Simulation summary

* wurtzite GaN [P6₃mc], B–Sc defect pair (B_Ga–Sc_Ga), charge +1, spin 1/2, about Cs symmetry, nucleus: Ga with 4 N at 1.92 to 1.96 Å, 1.96 Å from the atom with the most spin: HSE06 ⁶⁹Ga quadrupole coupling constant 14.9 MHz, η 0.01, spin-up minus spin-down electron count in the atom's Voronoi cell -0.003 electrons, atomic s spin population ρs (PAW sphere) -0.005 electrons, site-projected net spin of p character (PAW sphere) -0.010 electrons, integrated d spin density inside the atomic PAW sphere 0.009 electrons
* monoclinic Ga₂O₃, C–C defect pair (C_O–C_O), charge +1, spin 1/2, on the O site with 3 Ga at a mean 1.91 Å and the O site with 3 Ga at a mean 1.91 Å, about Ci symmetry, nucleus: Ga with 5 O at 1.94 to 2.11 Å and 1 C at 2.13 Å, 2.13 Å from the atom with the most spin, mean of 2 alike: HSE06 ⁶⁹Ga quadrupole coupling constant -7.91 MHz, η 0.50, spin-up minus spin-down electron count in the atom's Voronoi cell 0.073 electrons, atomic s spin population ρs (PAW sphere) 0.032 electrons, site-projected net spin of p character (PAW sphere) 0.035 electrons, integrated d spin density inside the atomic PAW sphere 0.011 electrons